Simulation summary

When the (11-20) face of AsSc3Te3 (space group P6_3/m) (half a plane of As termination above Sc) is calculated with r²SCAN+rVV10, the workfunction is 4.9 eV. When the (110) surface of Mg4Al (space group Immm) (ending in Mg4Al over Mg4Al) is calculated with r²SCAN, the workfunction is 3.8 eV. When the (111) face of Be13Ca (space group Fm-3c) (half a plane of Be termination above Ca) is calculated with r²SCAN, the workfunction is 3.6 eV. We ran r²SCAN on the (001) face of Ag2Ca5Ga (space group I4/mcm) (Ga termination above 2 Ca) and found that its workfunction is 3.7 eV.